Computed values

## freestanding anatase (I41/amd) TiO₂ (101) slab with 4 cation layers, 2×1 slab, both faces treated alike, 1 × (2 N substituting 3 O) per face, per 39 Å² cell
one-shot HSE06 on r2SCAN+rVV10 orbitals and geometries results
remark: not checked against measurements; these methods wrongly put other TiO2 phases below rutile
relative energy with respect to bulk rutile (P42/mnm) and isolated NH₃ and H₂O molecules at 0 K: 669.8 meV per cation
energy of the bulk counterpart above bulk rutile (P42/mnm): -90.5 meV per cation